Calculated properties

Crystal & Symmetry & System & Functional & Remark & Result \\
\hline
protonolysis reaction Hf(CH3O)2Cl2(g) + CH3OH(g) → Hf(CH3O)3Cl(g) + HCl(g) & - & - & ωB97M-V//ωB97X-D3(BJ) & this method missed its lab check on transition metals' reaction enthalpies & ΔH_rxn at 298 K 23.3 kJ/mol; ΔG_rxn (100 °C, 1 bar) 28.5 kJ/mol; ΔG_rxn (200 °C, 1 bar) 30.7 kJ/mol; ΔG_rxn (300 °C, 1 bar) 32.9 kJ/mol; ΔG_rxn (400 °C, 1 bar) 35.1 kJ/mol \\
Ni2Al3 & P-3m1 & Sc on Ni's site & PBEsol on r2SCAN geometries & not checked against measurements; may not be converged with the cell's size & dissolution energy of Sc with elemental bulk Sc and Ni as reference states 3.31 eV \\
an α-In2Se3-type monolayer of AlGaSeTe2 (Te-Al-Se-Ga-Te from the bottom) & - & the polar form is the one with its fourfold metal below, in the reversed form with its fourfold metal above, on the polar form's lattice & GGA-PBEsol & not checked against measurements; the gap closes away from the polar form, so it's sensitive to the k-mesh; the polar form is unstable & total energy referenced to the polar state -373.20 meV per 5-atom cell \\
electron-impact dissociative ionization of gaseous La(tBu)Cl2 to LaCl2⁺ and neutral tBu, with 2 electrons leaving & - & - & CCSD(T)//ωB97X-D3(BJ) & not checked against measurements & thermochemical onset at 0 K 8.53 eV \\
Mg_Mo in the outermost atomic layer of Mo(111) & - & - & rev-vdW-DF2 & this method missed its lab check on pure metals & Mg-for-Mo substitution energy vs. solid magnesium and molybdenum -1.03 eV; energy of the impurity at this site relative to the same kind of site 5.2 Å deep (negative means more stable here) -2.31 eV \\
NH2 adsorbed on Ir(211) precovered with 1.6 (Cp) per nm² & - & 1.82 nm² cell & rev-vdW-DF2 & this method missed its lab check on clean surfaces; the clean surface's cell may differ in width & ΔE_ads relative to the clean surface (positive = weaker adsorption) 0.19 eV \\
Si(OH)3–GeH3 + H2O (aqueous Si–Ge cleavage assisted by NH3, SiGe cluster model) & - & associative pathway, 3 additional explicit waters, etchant concentration 1 mol/L & LC-ωPBE-D3(BJ)/SMD//B3LYP-D4 & this method missed its lab check; in ωB97M-V/SMD it lies below a neighboring minimum, so is no barrier from that side & relative free energy of the second transition structure (H transfer) at 25 °C, with the sum of the isolated reactants set to zero 50.9 kJ/mol; TS3 free energy vs. free reactants (Si-Ge bond rupture, 25 °C) 55.2 kJ/mol \\
CF4 adsorbed on fluorinated rutile SnO2(110), with 4.7 terminal F and 4.7 bridging F per nm² & - & coverage 0.78 per nm², intact & r2SCAN+rVV10 & - & net Bader charge of the adsorbate 0.00 e; vacuum level shift ΔE_vac due to adsorption -0.07 eV \\
Zr(NMe2)4 adsorbed on amorphous HfO2 with 6.7 F per nm² & - & coverage 0.84 per nm², intact & rev-vdW-DF2//r2SCAN+rVV10 & not checked against measurements; one small patch, and a learned potential made the glass; the surface is metastable, as it has a lower form & adsorption energy (negative if bound) -2.39 eV \\
diamond cubic Si & Fd-3m & Se on Si's site next to Sn on Si's site, charge +1, spin 1/2, about C3v symmetry, nucleus: Si with 4 Si at 2.35 to 2.36 Å, 3.7 Å from the atom with the most spin, mean of 6 alike & DD-PBE0 on HSE06 geometries & probably depends on the cell's size & Voronoi atomic spin population ρ 0.012 electrons \\
amorphous oxide with a metal composition of In:Ga:Zn = 1:3:6 & - & O atom (bonded to 1 Ga and 2 Zn; 3.39 Å from the defect) at interstitial H (charge -1; as H on metal; nearest metals Zn at 1.6 Å, Zn at 1.7 Å, Zn at 2.8 Å, Zn at 2.8 Å and Ga at 2.9 Å) & HSE06 on r2SCAN geometries & such values missed their lab check; a learned potential made the glass; usually not the lowest form at this charge; includes a lasting rearrangement of the glass & ¹⁷O C_Q 3.99 MHz \\
formation of SiH2I* and I* from SiH2I2* on the Ni/Si-terminated NiSi(111) slab with CO preadsorbed at a surface density of 8.6 nm⁻² & - & slab cell with a surface area of 1.16 nm² & rev-vdW-DF2 & this method missed its lab check on clean surfaces' barriers; the layer rearranges into a higher form than its reference, and a lower one may exist & apparent activation energy relative to the gas-phase reactant 1.56 eV \\
pre-reactive complex in the gas-phase insertion reaction of Al(CH3)2Cl with SiHCl to give Al(SiHClCH3)(CH3)Cl & - & spin singlet & PBE0-D3(BJ)//ωB97X-D3(BJ) & not checked against measurements & 298 K enthalpy referenced to the isolated reactants -114.1 kJ/mol \\
the aqueous cleavage of the Si-Ge bond of Si(OH)2-Ge on an edge of a ten-atom cage cut from silicon and capped with H, as on a (100) face, with Si elsewhere (a cluster model of SiGe) by HF2⁻ & - & 3 further explicit waters, etchant at 1 mol/L, associative path & PBE0-D3(BJ)/SMD//B3LYP-D4 & this method missed its lab check & ΔG_PC relative to isolated reactants (T = 25 °C) -51.8 kJ/mol \\
β-trisilicon tetranitride & - & phosphorus at the nitrogen position, 6h N site, charge -2, P relaxed off-centre, no free-carrier scattering, direction-averaged & HSE06 (partly with r2SCAN force constants) + T-matrix and Boltzmann transport & the same calculation in r2SCAN missed its lab check on dopants that give free carriers; the defect's scattering is probably a little low; this method makes the pure crystal's conductivity far too high; a defect's relative effect may be much too large & defect concentration for a 10% reduction in lattice thermal conductivity at room temperature 3.6e+18 per cm³; defect concentration for a 50% reduction in lattice thermal conductivity at room temperature 5.2e+19 per cm³ \\
GaAl7N8 & Cm & interstitial K, an ordered alloy & HSE & this charge state isn't settled & d_min(K–N), q = +1 2.13 Å; d_min(K–N), q = -1 2.15 Å \\
a-In-Ga-O (cation ratio In:Ga = 1:5) & - & O atom (bonded to 3 Ga; 2.73 Å from the defect) at an O vacancy (charge 0; the missing O was bonded to 3 Ga; nearest metals Ga at 1.5 Å, Ga at 1.6 Å, Ga at 2.1 Å, Ga at 3.3 Å and Ga at 3.4 Å) & HSE06 on r2SCAN geometries & such values missed their lab check; a learned potential made the glass & ¹⁷O C_Q 5.62 MHz \\
V_C near the SiO2/4H-SiC(1-100) interface & - & distance to interface 2: 2.1 Å, within 4H-SiC, site coordination: 4 Si & HSE & one site in one model & total spin moment in charge state 0 0.00 Bohr magnetons; shortest Si–Si internuclear distance across the vacancy with defect charge q = 0 2.53 Å \\
isolated Pt adatom on Cu(111) under 3% biaxial tensile strain & - & - & GGA-PBEsol & not checked against measurements & lowest hopping diffusion barrier 0.066 eV \\
InGaZnO4 (indium gallium zinc oxide) & - & O PKA, layered, Ga/Zn-ordered, axes b < a < c, PKA bonded to 2 Ga and 2 Zn, 182-atom supercell, 0 K, recoil along [-0.03 -1 -0.16], 44° from the closest bond direction, impact parameter 0.7 Å to the Ga atom 3.9 Å ahead, single trajectory, recoil energy 17.2 eV & r2SCAN molecular dynamics & may be off, as a trajectory didn't conserve energy well & distance between the recoiling atom and its original site 313.71 fs into the recoil 4.74 Å; distance between the recoiling atom and its original site 467.46 fs into the recoil 4.69 Å \\
Mo at the coincidence interface of Cu(111) with bcc Ta(110) & - & one solute atom per 0.78 nm², matched at 14:10 surface cells, rotated by 10.2°, Ta strained by 3.1% and -2.7% & GGA-PBEsol & the same calculation in r2SCAN missed its lab check; an idealized interface, with no sites tried inside the Ta; the conductor would break within itself first & effect of solute on work of separation, per solute atom, Rice-Wang (positive = cohesion-enhancing, negative = embrittling), Ta-side fracture surface carrying the solute 0.80 eV \\
surface reaction Hf(CH2)(CH3)_ads → Hf(CH3)_ads + CH2_ads at the Hf/N-terminated (100) surface of HfN & - & - & harmonic transition-state theory on optB88-vdW//rev-vdW-DF2 & the same calculation in rev-vdW-DF2 missed its lab check on barriers & log10 k_f(200 °C) in s⁻¹ -4.6; log10 k_f(300 °C) in s⁻¹ -1.7; log10 k_f(400 °C) in s⁻¹ 0.4; log10 of the reverse rate constant in s⁻¹ at 300 °C, per site at unit coverages 12.0 \\
amorphous Ga-Zn oxide (Ga:Zn = 1:5) & - & O atom (bonded to 1 Ga and 3 Zn; 2.81 Å from the defect) at an O vacancy holding one H (charge -1; as H on metal; the missing O was bonded to 1 Ga and 3 Zn; nearest metals Ga at 1.7 Å, Zn at 1.8 Å, Zn at 2.3 Å, Zn at 2.6 Å and Zn at 3.1 Å) & HSE06 on r2SCAN geometries & such values missed their lab check; a learned potential made the glass; it may ionize in a larger cell; metals trap two of the electrons, and in HSE06 such forms are almost never as stable as charge +1 & ¹⁷O C_Q 2.63 MHz \\
OH-terminated α-cristobalite SiO2(101) with 4.9 single Si-OH groups per nm² & - & band of the O-H stretch of hydrogen-bonded OH bonded to Si (one mode per cell) at the reacting site before the step O-HfCl3* + HCOOH → O-HfCl2(O2CH)* + HCl (earlier: HfCl4 binds at O-H and loses Cl as HCl), 1.6 nm² per periodic cell & r2SCAN+rVV10 & not checked against measurements & out-of-plane IR intensity per cell 110 km/mol \\